bare Ru(0001) versus methylated amorphous SiO2 (a model of SiOCH), with 2.8 Si-CH3 and 1.4 OH per nm², initial uptake of tricarbonyl(2,3-dimethylbutadiene)ruthenium after the inhibitor butanal (100 Pa; a layer with a one-molecule gap in each cell wherever it stays), precursor at 10 Pa by transition-state theory on optB88-vdW//r2SCAN+rVV10 (no better than guessing on published processes) (remark: r2SCAN+rVV10 missed its lab check on sticking probabilities; first steps on ideal surfaces, not a film's selectivity; one patch of a glass that a learned potential made; the slab may have a lower form; this approach missed its lab check on selectivity; uptake on Ru(0001) may be too high; uptake on SiOCH may be too low) => log10 of the uptake rate on Ru(0001) over that on SiOCH (150 °C) 10.5